{"formula": "Ir4MgZnAl2", "sg": "I4/mmm, tetragonal", "xc": "HSE06", "remark": "doubtful: it includes the strain energy of another functional's geometry", "mixing enthalpy with respect to P4/mmm Ir2ZnAl and P4/mmm Ir2MgAl [meV/atom]": -4.946}